Crystal  Space group  Functional  net magnetization [μB per atom]
Ac2CoRhO6  P21/c  r²SCAN+U  0.40
Sr3NiTa2O9  P-3m1, no. 164  r²SCAN+U  0.00
LiCuP3O9  P212121, no. 19  r²SCAN+U  0.00
C14H14CoO7  C2/c, no. 15  r²SCAN+rVV10  0.00
UCo4B4  P42/nmc, no. 137  DFT-r2SCAN  0.17
Li3Pa2PuSe6  C2/m, no. 12  DFT-r2SCAN  0.00
Sc4CSe  C2/c, no. 15  DFT-r2SCAN  0.05
SrIrF6  R-3  DFT-r2SCAN  0.12
NH4FeBP2O8(OH)  P21/c, no. 14  r²SCAN+U  0.00
ScFe2BC  Cmcm, no. 63  DFT-r2SCAN  0.00
Zr2TiAl3  P63/mmc, no. 194  DFT-r2SCAN  0.14
TiNbZn2  P4/mmm, no. 123  DFT-r2SCAN  0.00
Cs2U2ZrSe6  C2/m, no. 12  r²SCAN+rVV10  0.55
Tl2MnTi2S6  C2/m, no. 12  DFT-r2SCAN  0.45
Mg2MnRh3  Cmmm  DFT-r2SCAN  0.00
Hf2TiGa  P4/mmm, no. 123  DFT-r2SCAN  0.00
V3Cr2Pd  P4/mmm, no. 123  DFT-r2SCAN  0.18
C24H32N6NiO12  P-1, no. 2  r²SCAN+rVV10  0.03
CrCoGaC  P-3m1  DFT-r2SCAN  0.00
Ba2IrGaN  P4/mmm  r²SCAN+rVV10  0.00
K4U3Si4O17  C2/m  r²SCAN+U  0.00
CrMn2GeC  I4/mcm  DFT-r2SCAN  0.00
La3O3Cl  R-3, no. 148  DFT-r2SCAN  0.00
KCoP3O9  P-6c2, no. 188  r²SCAN+U  0.00